First-principles data

compound, symmetry, functional, result
RhPd9Cu2, P4/mmm, r²SCAN + SOC, orbital moment per Rh atom (M ∥ c) 0.108 μ_B; orbital moment per Cu atom (M ∥ c) 0.002 μ_B; orbital magnetic moment of rhodium with spins along the a axis 0.123 μ_B; orbital magnetic moment of copper with spins along the a axis 0.002 μ_B
Fe4RhIr, C2/m, r²SCAN + SOC, μ_orb of Rh (spins ∥ [301]) 0.067 μ_B; μ_orb of Ir (spins ∥ [301]) 0.107 μ_B; μ_orb of Rh (spins ∥ [0.07 0 1]) 0.071 μ_B; μ_orb of Ir (spins ∥ [0.07 0 1]) 0.123 μ_B
MnGe2, I4/mcm, r²SCAN + SOC, μ_orb of Mn (spins ∥ [1 1̄ 0]) 0.021 μ_B; μ_orb of Ge (spins ∥ [1 1̄ 0]) -0.002 μ_B; μ_orb of Mn (spins ∥ [110]) 0.017 μ_B; μ_orb of Ge (spins ∥ [110]) -0.001 μ_B
rubidium manganese gallium fluoride (RbMnGaF₆), "P312, no. 149", r²SCAN + SOC, orbital moment per Mn atom (M ∥ c) 0.002 μ_B; μ_orb of Mn (spins ∥ [1 1̄ 0]) 0.002 μ_B
Ti₃Fe₈In intermetallic, "R3m, no. 160", r²SCAN + SOC, orbital moment per In atom (M ∥ c) 0.003 μ_B; orbital magnetic moment of indium with spins along the a axis 0.004 μ_B
La₂MnAl₃ intermetallic, "R3̄m, no. 166", r²SCAN + SOC, orbital moment per Mn atom (M ∥ c) -0.012 μ_B; orbital magnetic moment of manganese with spins along the a axis 0.004 μ_B
GdLu3S6, P21/m, r²SCAN + SOC, orbital moment μ_L of Gd for b-axis magnetisation 0.017 μ_B; μ_orb of Gd (spins ∥ [0.11 0 1]) 0.016 μ_B
calcium manganese phosphide (Ca₃MnP₃), "Imm2, no. 44", r²SCAN + SOC, orbital moment per Mn atom (M ∥ c) 0.006 μ_B; orbital magnetic moment of manganese with spins along the a axis 0.008 μ_B
strontium iron iridium phosphide (SrFeIrP₂), "I4̄m2, no. 119", r²SCAN + SOC, orbital moment per Fe atom (M ∥ c) -0.025 μ_B; orbital moment per Ir atom (M ∥ c) 0.008 μ_B; μ_orb of Fe (spins ∥ [110]) 0.072 μ_B; μ_orb of Ir (spins ∥ [110]) 0.016 μ_B
EuAl2S4, Cccm, r²SCAN + SOC, orbital magnetic moment of europium with spins along the a axis -0.010 μ_B; orbital moment μ_L of Eu for b-axis magnetisation -0.004 μ_B
Rb₂VCl₄F, "P4/mmm, no. 123", r²SCAN + SOC, orbital magnetic moment of vanadium with spins along the a axis -0.038 μ_B
YFe₂SiB, "I4mm, no. 107", r²SCAN + SOC, orbital moment per Fe atom (M ∥ c) 0.048 μ_B; orbital moment per Si atom (M ∥ c) -0.002 μ_B; orbital moment per B atom (M ∥ c) -0.003 μ_B; orbital magnetic moment of iron with spins along the a axis 0.050 μ_B; orbital magnetic moment of silicon with spins along the a axis -0.001 μ_B; orbital magnetic moment of boron with spins along the a axis -0.001 μ_B
ZnInMoF6, P312, r²SCAN + SOC, orbital moment per Mo atom (M ∥ c) -0.075 μ_B; μ_orb of Mo (spins ∥ [1 1̄ 0]) -0.067 μ_B
CaMnN3, Cmcm, r²SCAN + SOC, orbital moment μ_L of Mn for b-axis magnetisation -0.004 μ_B
Na₂FeTeO₆, "R3, no. 146", r²SCAN + SOC, μ_orb of Fe (spins ∥ [−0.01 1 −0.26]) 0.002 μ_B; μ_orb of Fe (spins ∥ [0.47 1 0.32]) 0.015 μ_B
MnNi₁₄Ir intermetallic, "Amm2, no. 38", r²SCAN + SOC, orbital magnetic moment of manganese with spins along the a axis 0.042 μ_B; orbital magnetic moment of iridium with spins along the a axis 0.004 μ_B; orbital moment per Mn atom (M ∥ c) 0.040 μ_B; orbital moment per Ir atom (M ∥ c) 0.021 μ_B
lanthanum magnesium cobalt germanide (LaMgCoGe₂), "I4̄m2, no. 119", r²SCAN + SOC, orbital moment per Co atom (M ∥ c) 0.098 μ_B; μ_orb of Co (spins ∥ [110]) 0.092 μ_B
Fe₂Al intermetallic, "C2/m, no. 12", r²SCAN + SOC, μ_orb of Al (spins ∥ [1 0 −0.91]) -0.003 μ_B; μ_orb of Al (spins ∥ [0.44 0 1]) -0.001 μ_B
FePdCu intermetallic, "C2/m, no. 12", r²SCAN + SOC, orbital moment μ_L of Fe for b-axis magnetisation 0.059 μ_B; orbital moment μ_L of Pd for b-axis magnetisation 0.025 μ_B; μ_orb of Fe (spins ∥ [1 0 0.47]) 0.062 μ_B; μ_orb of Pd (spins ∥ [1 0 0.47]) 0.024 μ_B
Hf₂Fe₃Zn intermetallic, "P6₃/mmc, no. 194", r²SCAN + SOC, orbital moment per Hf atom (M ∥ c) -0.033 μ_B; orbital moment per Fe atom (M ∥ c) 0.045 μ_B; orbital magnetic moment of hafnium with spins along the a axis -0.023 μ_B
Co₆Ge₂Si, "Amm2, no. 38", r²SCAN + SOC, orbital magnetic moment of silicon with spins along the a axis -0.003 μ_B; orbital moment μ_L of Si for b-axis magnetisation -0.001 μ_B
strontium manganese oxide (Sr₆MnO₈), "Fm3̄m, no. 225", r²SCAN + SOC, orbital moment per Mn atom (M ∥ c) -0.017 μ_B; orbital magnetic moment of manganese with spins along the a axis -0.017 μ_B
Sc₂Co₂Sn intermetallic, "Cmmm, no. 65", r²SCAN + SOC, orbital moment per Sc atom (M ∥ c) -0.007 μ_B
KMn(PO4)2, P-1, r²SCAN + SOC, μ_orb of Mn (spins ∥ [0.47 0.51 1]) -0.016 μ_B; μ_orb of Mn (spins ∥ [1 0.63 −0.56]) -0.017 μ_B
FePd₉Ag₂ intermetallic, "P4/mmm, no. 123", r²SCAN + SOC, orbital magnetic moment of iron with spins along the a axis 0.063 μ_B
FeCo2RhN, P4/mmm, r²SCAN + SOC, orbital moment per Fe atom (M ∥ c) 0.061 μ_B; orbital moment per Co atom (M ∥ c) 0.057 μ_B; orbital moment per Rh atom (M ∥ c) 0.098 μ_B; orbital magnetic moment of iron with spins along the a axis 0.042 μ_B
iron tantalum sulfide (FeTa₂S₄), "P3̄m1, no. 164", r²SCAN + SOC, orbital moment per Fe atom (M ∥ c) 0.103 μ_B; orbital moment per Ta atom (M ∥ c) -0.008 μ_B; orbital magnetic moment of iron with spins along the a axis 0.065 μ_B; orbital magnetic moment of tantalum with spins along the a axis 0.000 μ_B
Sc₂Mg₂Fe intermetallic, "I4/mmm, no. 139", r²SCAN + SOC, orbital moment per Fe atom (M ∥ c) 0.053 μ_B; orbital magnetic moment of iron with spins along the a axis 0.056 μ_B
RhPt₆Ag intermetallic, "P4/mmm, no. 123", r²SCAN + SOC, orbital moment per Rh atom (M ∥ c) -0.030 μ_B; orbital magnetic moment of rhodium with spins along the a axis 0.021 μ_B
lanthanum iron nitride (La₂FeN₃), "Immm, no. 71", r²SCAN + SOC, μ_orb of Fe (spins ∥ [−0.05 1 0]) 0.049 μ_B
gadolinium chloride (GdCl₃), "Cmcm, no. 63", r²SCAN + SOC, orbital moment per Gd atom (M ∥ c) 0.017 μ_B; orbital moment μ_L of Gd for b-axis magnetisation 0.016 μ_B
potassium cobalt sulfide (KCo₂S₂), "I4/mmm, no. 139", r²SCAN + SOC, orbital moment per Co atom (M ∥ c) 0.080 μ_B; orbital moment per S atom (M ∥ c) 0.002 μ_B; orbital magnetic moment of sulfur with spins along the a axis 0.002 μ_B